crystal & space group & case & functional & remark & result \\
\hline
La4SbSe2S & Imma & (110) surface, 15.2 Å film & HISS & - & calculated band gap 0.00 eV \\
MgS2O7 & P-1 & vanadium-on-S substitution (4-fold site), 1 of 8 replaced & HSE06 & - & unit-cell edge length a 4.988 Å; lattice parameter b 7.010 Å; unit-cell parameter c 8.457 Å; ⟨dNN⟩ (dopant site, 4-fold coordination) 1.706 Å; volumetric strain based on volume per atom 3.451 % \\
molybdenum tin sulfide (Mo2SnS6) & P3m1 & neutral Sn-on-S antisite defect (site 4 of 6), relative to the pure elements, supercell of 36 atoms & HSE06 & doubtful: it includes the strain energy of another functional's geometry & ΔEf 3.10 eV \\
tungsten molybdenum carbide (WMo2C3) & P-62m & neutral Mo-on-W antisite defect, relative to the pure elements, supercell of 36 atoms & r²SCAN & - & ΔEf 0.04 eV \\